Within PBE-D4, CHA-type SiO2 with 2 CF2 bridges is found to have a static permittivity of 3.01, a binding of H2O of 41.6 kJ/mol and a density of 1.60 g/cm³.
Within PBE perturbation theory with r²SCAN-D4 force constants, magnesium zeolitic imidazolate framework with the CN group in the 2-position and hydrogen in the 4,5-positions is found to have a static permittivity of 2.61.